Within DFT-r2SCAN, Cr2IrN (R3m, #160) is found to have a formation energy of -0.4 eV/atom.
Zr2AgZn16 (R3m, #160) was studied in DFT-r2SCAN, where its formation energy equals -0.2 eV/atom.
Sr2NiPd4Ga3 (P-4m2, #115) was studied in DFT-r2SCAN, where its formation energy equals -0.6 eV/atom.
Sn4As3Se (C2/m, #12) was studied in r2SCAN+rVV10, where its formation energy equals -0.2 eV/atom.
Within DFT-r2SCAN, ScIrH3 (Cmcm, #63) is found to have a formation energy of -0.7 eV/atom.
CoRhIr (Imm2, #44) was studied in DFT-r2SCAN, where its formation energy equals 0.1 eV/atom.
Rb3NaCe3S8 (R-3m) was studied in r2SCAN+rVV10, where its formation energy equals -1.8 eV/atom.
Within r2SCAN+rVV10, C11H13N3O8 (P-1, #2) is found to have a formation energy of -0.5 eV/atom.